{"formula": "TiPbSr₂O₆", "sg": "P2₁/c", "xc": "r2SCAN shifted to the HSE06 gap", "n∞": 2.17, "high-frequency dielectric constant": 4.73, "optical constant n at 589 nm": 2.26, "long-wavelength birefringence": 0.009, "birefringence (λ = 589 nm)": 0.010, "Abbe value": 17}
{"formula": "In₂PbCl₄", "sg": "Pbam", "xc": "r2SCAN+rVV10 shifted to the HSE06 gap", "n∞": 2.14, "high-frequency dielectric constant": 4.57, "optical constant n at 589 nm": 2.26, "long-wavelength birefringence": 0.051, "birefringence (λ = 589 nm)": 0.081, "Abbe value": 11}
{"formula": "(NH4)(N3O4)", "sg": "P21/c", "xc": "r2SCAN+rVV10 shifted to the HSE06 gap", "n∞": 1.73, "high-frequency dielectric constant": 3.01, "optical constant n at 589 nm": 1.78, "long-wavelength birefringence": 0.347, "birefringence (λ = 589 nm)": 0.405, "Abbe value": 21}
{"formula": "AuSeO₃Cl", "sg": "P-1", "xc": "r2SCAN+rVV10 shifted to the HSE06 gap", "n∞": 2.13, "high-frequency dielectric constant": 4.52, "optical constant n at 589 nm": 2.23, "long-wavelength birefringence": 0.358, "birefringence (λ = 589 nm)": 0.440, "Abbe value": 12}
{"formula": "ZnCa₄O₅", "sg": "I4", "xc": "r2SCAN shifted to the HSE06 gap", "n∞": 1.88, "high-frequency dielectric constant": 3.54, "optical constant n at 589 nm": 1.92, "long-wavelength birefringence": 0.011, "birefringence (λ = 589 nm)": 0.011, "Abbe value": 37}
{"formula": "InErSrCl₆", "sg": "P-31c", "xc": "r2SCAN+rVV10 shifted to the HSE06 gap", "n∞": 1.78, "high-frequency dielectric constant": 3.15, "optical constant n at 589 nm": 1.82, "long-wavelength birefringence": 0.021, "birefringence (λ = 589 nm)": 0.021, "Abbe value": 25}
{"formula": "MnTe", "sg": "P21/m", "xc": "r2SCAN+rVV10 shifted to the HSE06 gap", "n∞": 2.89, "high-frequency dielectric constant": 8.36, "optical constant n at 589 nm": 3.47, "long-wavelength birefringence": 0.232, "birefringence (λ = 589 nm)": 0.501, "direct-transition absorption onset at α = 1 × 10⁴ cm⁻¹ [eV]": 1.88, "observed": "MnTe (P63/mmc): refractive index 3.26 (at 589 nm); MnTe (hexagonal, P63/mmc): electronic permittivity 11.5 (single crystal, 300 K, unpolarised light, Kramers-Kronig of IR reflectance)"}
{"formula": "Ba4WN4Cl2", "sg": "P21/m", "xc": "r2SCAN+rVV10 shifted to the HSE06 gap", "n∞": 2.08, "high-frequency dielectric constant": 4.31, "optical constant n at 589 nm": 2.16, "long-wavelength birefringence": 0.035, "birefringence (λ = 589 nm)": 0.044, "Abbe value": 18}
{"formula": "Bi₃O₇P", "sg": "C2/m", "xc": "r2SCAN shifted to the HSE06 gap + spin-orbit coupling", "n∞": 2.23, "high-frequency dielectric constant": 4.97, "optical constant n at 589 nm": 2.32, "long-wavelength birefringence": 0.087, "birefringence (λ = 589 nm)": 0.093, "Abbe value": 17}
{"formula": "Bi6SeO12", "sg": "R-3", "xc": "r2SCAN shifted to the HSE06 gap", "n∞": 2.36, "high-frequency dielectric constant": 5.58, "optical constant n at 589 nm": 2.48, "long-wavelength birefringence": 0.144, "birefringence (λ = 589 nm)": 0.180, "Abbe value": 14}
{"formula": "CsScSe₂O₆", "sg": "Pnma", "xc": "r2SCAN shifted to the HSE06 gap", "n∞": 1.79, "high-frequency dielectric constant": 3.20, "optical constant n at 589 nm": 1.82, "long-wavelength birefringence": 0.127, "birefringence (λ = 589 nm)": 0.137, "Abbe value": 39}
{"formula": "C₁₃H₁₈BrNO₂S", "sg": "P-1", "xc": "r2SCAN+rVV10 shifted to the HSE06 gap", "n∞": 1.71, "high-frequency dielectric constant": 2.92, "optical constant n at 589 nm": 1.74, "long-wavelength birefringence": 0.172, "birefringence (λ = 589 nm)": 0.194, "Abbe value": 33}
{"formula": "V₂NbSe₄", "sg": "C2/m", "xc": "r2SCAN shifted to the HSE06 gap", "n∞": 4.18, "high-frequency dielectric constant": 17.5, "optical constant n at 589 nm": 3.33, "long-wavelength birefringence": 0.976, "birefringence (λ = 589 nm)": 0.688, "direct-transition absorption onset at α = 1 × 10⁴ cm⁻¹ [eV]": 0.82}
{"formula": "SmNaSe₂", "sg": "R-3m", "xc": "r2SCAN+rVV10 shifted to the HSE06 gap", "n∞": 2.38, "high-frequency dielectric constant": 5.67, "optical constant n at 589 nm": 2.55, "long-wavelength birefringence": 0.134, "birefringence (λ = 589 nm)": 0.181, "direct-transition absorption onset at α = 1 × 10⁴ cm⁻¹ [eV]": 3.44}
{"formula": "YBO₃", "sg": "Ama2", "xc": "r2SCAN shifted to the HSE06 gap", "n∞": 1.75, "high-frequency dielectric constant": 3.07, "optical constant n at 589 nm": 1.77, "long-wavelength birefringence": 0.086, "birefringence (λ = 589 nm)": 0.090, "Abbe value": 60}
{"formula": "CoCu₂YBa₂O₇", "sg": "Pmmm", "xc": "r2SCAN+U shifted to the HSE06 gap", "n∞": 2.51, "high-frequency dielectric constant": 6.30, "optical constant n at 589 nm": 3.16, "long-wavelength birefringence": 0.276, "birefringence (λ = 589 nm)": 0.544, "direct-transition absorption onset at α = 1 × 10⁴ cm⁻¹ [eV]": 1.96}
{"formula": "C₇H₇Ag₂BrO₈S", "sg": "P-1", "xc": "r2SCAN+rVV10 shifted to the HSE06 gap", "n∞": 1.82, "high-frequency dielectric constant": 3.30, "optical constant n at 589 nm": 1.86, "long-wavelength birefringence": 0.311, "birefringence (λ = 589 nm)": 0.350, "Abbe value": 22}
{"formula": "C₁₀H₈N₂O₂", "sg": "Pc", "xc": "r2SCAN+rVV10 shifted to the HSE06 gap", "n∞": 1.85, "high-frequency dielectric constant": 3.41, "optical constant n at 589 nm": 1.91, "long-wavelength birefringence": 0.516, "birefringence (λ = 589 nm)": 0.599, "Abbe value": 17}
{"formula": "C", "sg": "Fd-3m", "xc": "r2SCAN shifted to the HSE06 gap", "n∞": 2.30, "high-frequency dielectric constant": 5.30, "optical constant n at 589 nm": 2.33, "Abbe value": 69, "direct-transition absorption onset at α = 1 × 10⁴ cm⁻¹ [eV]": 7.00, "calculated energy difference ΔE (absorption onset minus band gap) [eV]": 1.69, "observed": "refractive index 2.42 (diamond, visible light), electronic permittivity 5.7 (diamond, square of refractive index)"}
{"formula": "Sn₃Rb₂Br₈", "sg": "C2/m", "xc": "r2SCAN+rVV10 shifted to the HSE06 gap", "n∞": 2.01, "high-frequency dielectric constant": 4.05, "optical constant n at 589 nm": 2.11, "long-wavelength birefringence": 0.029, "birefringence (λ = 589 nm)": 0.034, "Abbe value": 13}
{"formula": "PuF₄", "sg": "Fmmm", "xc": "r2SCAN+rVV10 shifted to the HSE06 gap", "n∞": 1.74, "high-frequency dielectric constant": 3.04, "optical constant n at 589 nm": 1.77, "long-wavelength birefringence": 0.091, "birefringence (λ = 589 nm)": 0.100, "Abbe value": 43, "observed": "PuF4 (ZrF4 type, C2/c): refractive index 1.629 (single crystal, at 589 nm, greatest principal value)"}
{"formula": "AgSnH2F8", "sg": "P-1", "xc": "r2SCAN+rVV10 shifted to the HSE06 gap", "n∞": 1.54, "high-frequency dielectric constant": 2.37, "optical constant n at 589 nm": 1.57, "long-wavelength birefringence": 0.184, "birefringence (λ = 589 nm)": 0.214, "Abbe value": 24}
{"formula": "KAuI2", "sg": "R-3m", "xc": "r2SCAN shifted to the HSE06 gap + spin-orbit coupling", "n∞": 1.74, "high-frequency dielectric constant": 3.02, "optical constant n at 589 nm": 1.78, "long-wavelength birefringence": 0.311, "birefringence (λ = 589 nm)": 0.352, "Abbe value": 22}
{"formula": "V2SiO5", "sg": "Fddd", "xc": "r2SCAN+U shifted to the HSE06 gap", "n∞": 1.94, "high-frequency dielectric constant": 3.77, "optical constant n at 589 nm": 1.99, "long-wavelength birefringence": 0.106, "birefringence (λ = 589 nm)": 0.111, "Abbe value": 24}
{"formula": "BaYbSi4N7", "sg": "P63mc", "xc": "r2SCAN shifted to the HSE06 gap", "n∞": 2.02, "high-frequency dielectric constant": 4.09, "optical constant n at 589 nm": 2.05, "long-wavelength birefringence": 0.013, "birefringence (λ = 589 nm)": 0.016, "Abbe value": 41}
{"formula": "C₁₆H₃₄Cu₂N₈O₂PtS₄", "sg": "P-1", "xc": "r2SCAN+rVV10 shifted to the HSE06 gap", "n∞": 1.78, "high-frequency dielectric constant": 3.18, "optical constant n at 589 nm": 1.83, "long-wavelength birefringence": 0.195, "birefringence (λ = 589 nm)": 0.220, "Abbe value": 24}
{"formula": "Ni5(TeO3)4Cl2", "sg": "C2/c", "xc": "r2SCAN+U+rVV10 shifted to the HSE06 gap", "n∞": 2.03, "high-frequency dielectric constant": 4.13, "optical constant n at 589 nm": 2.09, "long-wavelength birefringence": 0.101, "birefringence (λ = 589 nm)": 0.114, "Abbe value": 26}
{"formula": "PbTl₄Se₃", "sg": "P4/ncc", "xc": "r2SCAN+rVV10 shifted to the HSE06 gap", "n∞": 3.89, "high-frequency dielectric constant": 15.1, "optical constant n at 589 nm": 4.82, "long-wavelength birefringence": 0.026, "birefringence (λ = 589 nm)": 0.171, "direct-transition absorption onset at α = 1 × 10⁴ cm⁻¹ [eV]": 1.22}
{"formula": "C₇H₅Br₂NS", "sg": "P2₁/c", "xc": "r2SCAN+rVV10 shifted to the HSE06 gap", "n∞": 1.90, "high-frequency dielectric constant": 3.60, "optical constant n at 589 nm": 1.97, "long-wavelength birefringence": 0.299, "birefringence (λ = 589 nm)": 0.365, "Abbe value": 17}
{"formula": "CdAg₂SiSe₃S", "sg": "Cm", "xc": "r2SCAN+rVV10 shifted to the HSE06 gap", "n∞": 2.55, "high-frequency dielectric constant": 6.52, "optical constant n at 589 nm": 2.79, "long-wavelength birefringence": 0.076, "birefringence (λ = 589 nm)": 0.196, "direct-transition absorption onset at α = 1 × 10⁴ cm⁻¹ [eV]": 1.72}
{"formula": "Na₄SiS₄", "sg": "P-42₁c", "xc": "r2SCAN shifted to the HSE06 gap", "n∞": 1.94, "high-frequency dielectric constant": 3.75, "optical constant n at 589 nm": 2.00, "long-wavelength birefringence": 0.011, "birefringence (λ = 589 nm)": 0.012, "Abbe value": 22}
{"formula": "LuK₃Cl₆", "sg": "R-3", "xc": "r2SCAN+rVV10 shifted to the HSE06 gap", "n∞": 1.61, "high-frequency dielectric constant": 2.58, "optical constant n at 589 nm": 1.63, "long-wavelength birefringence": 0.003, "birefringence (λ = 589 nm)": 0.003, "Abbe value": 45}